First-principles data

We ran r2SCAN+rVV10 on Ge1 S3 Sb1 (space group R-3, no. 148) and found that its bulk modulus B0 is 17 GPa.
We ran r2SCAN+rVV10 on La1 Na1 O1 Te1 (space group P4/nmm, no. 129) and found that its bulk modulus B0 is 56 GPa.
When S1 V5 W4 (space group Cmcm, no. 63) is calculated with DFT (r2SCAN), the bulk modulus B0 is 249 GPa.
When Al3 C3 Y1 (space group P6_3/mmc, no. 194) is calculated with DFT (r2SCAN), the bulk modulus B0 is 167 GPa.
When Al1 Pt8 (space group I4/mmm, no. 139) is calculated with DFT (r2SCAN), the bulk modulus B0 is 262 GPa.
We ran DFT (r2SCAN) on NaSc3In2Se6 (space group Cmcm) and found that its bulk modulus B0 is 45 GPa.
We ran DFT (r2SCAN) on Ba3 Lu4 O9 (space group R3, no. 146) and found that its bulk modulus B0 is 120 GPa.
When Zn2AlAsSe2 (space group C222) is calculated with DFT (r2SCAN), the bulk modulus B0 is 66 GPa.
When Bi1 I1 Te3 V2 (space group P3m1, no. 156) is calculated with r2SCAN+D4, the bulk modulus B0 is 30 GPa.
When Mg2 Ru1 Ta1 (space group P4/nmm, no. 129) is calculated with DFT (r2SCAN), the bulk modulus B0 is 86 GPa.
When BaAl2Ge2 (space group P-3m1) is calculated with DFT (r2SCAN), the bulk modulus B0 is 57 GPa.
When As2 Ba1 Ni1 O7 (space group P2_1/c, no. 14) is calculated with r2SCAN+U, the bulk modulus B0 is 58 GPa.